DFT results

PBE0-D3(BJ)//ωB97X-D3(BJ) predicts that the gas-phase silylation MoH2Cp2 + SiH2Cl2 → MoH(SiHCl2)Cp2 + H2 (remark: not checked against measurements) has an activation enthalpy at 298 K (from separated reactants, singlet path) of 148.6 kJ/mol.

RPBE on r²SCAN+rVV10 geometries predicts that one copper atom on an unsupported 1H-WS2 monolayer with two neighbouring columns of sulfur removed (remark: the same calculation in r2SCAN+rVV10 missed its lab check) has an energy relative to the free atom (at the transition state for passing through) of 0.02 eV and an energy relative to an adatom on the pristine sheet (at the transition state for passing through) of 0.56 eV.

ωB97X-D3(BJ) gives gaseous Mo(iPrCp)2H⁺ (singlet, rearranged, cation of: hydridobis(isopropylcyclopentadienyl)molybdenum) (remark: a ground state's spin is unsure) a Hirshfeld charge on the Mo atom of 0.48 e.

r²SCAN with semicore states gives an O atom (bonded to 2 In and 2 Zn at 1.96 to 2.25 Å) in amorphous InGaZnO4 (a-InGaZnO4) (melt-quench model no. 8, without defects) (remark: such values missed their lab check; a learned potential made the glass) a quadrupole coupling C_Q of ¹⁷O of 1.31 MHz.